Ti segregated at the Σ9 (114)[1-10] symmetric tilt grain boundary in fcc Cu (substituting on the most compressed Cu site, one solute atom per 1.08 nm²) was studied in DFT-r2SCAN (remark: this method missed its lab check), where its dopant or impurity segregation energy, bulk Cu substitutional site as zero (negative if trapped) equals 0.13 eV.